Simulation summary

formula, system, method, remark, reaction energy (from the separated reactants to the adsorbed products) [eV]
bare Mo(110), "reaction HfCl4 → HfCl3* + Cl* at a full inhibitor layer of 3-hexyne (bound by hexyne → C6H9* + ½ H2; 3.3 per nm²), less one molecule per cell,, 1.54 nm² cell", rev-vdW-DF2//r2SCAN+rVV10, not checked against measurements, -1.76
clean (0001) surface of ruthenium, "reaction Ru(tmm)(CO)3 → Ru(tmm)(CO)2* + CO* (Ru(tmm)(CO)3 = tricarbonyl(trimethylenemethane)ruthenium) at a full inhibitor layer of butanal (bound by butanal → C4H7O* + ½ H2; 3.8 per nm²), 1.57 nm² supercell", r2SCAN+rVV10, "not checked against measurements; the inhibitors move aside, over an unknown barrier", -0.72